First-principles data

Compound; Space group; System; Method; Remark; Result
Fe2Al9; P21/c; neutral Al-site vacancy, Wyckoff position 2a at (0, 0, 0), Al-rich limit; r²SCAN; -; defect formation enthalpy ΔHf 1.58 eV
Na6CdCl8; Fm-3m; interstitial Cd, in the growth that favours it most; r2SCAN with HSE06 band edges; further charges may be stable; "E_form at the VBM (q = +2) -5.33 eV; E_form at the VBM (q = +1) -1.91 eV; E_form at the VBM (q = 0) 1.75 eV"